Calculated properties

compound  space group  functional  m_h* (harmonic average over directions) [m0]
monoclinic SnPt₂Se₆  C2/m  r2SCAN+rVV10  0.474